Computed values

Within r2SCAN, Ti2MnAl (P4/mmm) is found to have a reflectance (λ = 450 nm) of 61 %, a reflectance (λ = 550 nm) of 58 %, a reflectance (λ = 633 nm) of 55 % and a reflectance (λ = 650 nm) of 55 %.
Within r2SCAN, SrAuIn2 (#11) is found to have a reflectance (λ = 450 nm) of 61 %, a reflectance (λ = 550 nm) of 63 %, a reflectance (λ = 633 nm) of 61 % and a reflectance (λ = 650 nm) of 61 %.